Computed values

Ta2Se5 (C2/m) by r2SCAN+rVV10 (remark: the magnetic order is undecided) => FM stabilisation energy against the most favourable competing order 0.0 meV per magnetic atom
KCaGd2Y3O5Cl6 (Cm) by r²SCAN => FM stabilisation energy against the most favourable competing order -33.6 meV per magnetic atom
Y4MnN5 (C2/m) by r²SCAN => FM stabilisation energy against the most favourable competing order -247 meV per magnetic atom
Zn7Fe22O40 (P1) by r2SCAN+U => FM stabilisation energy against the most favourable competing order -94 meV per magnetic atom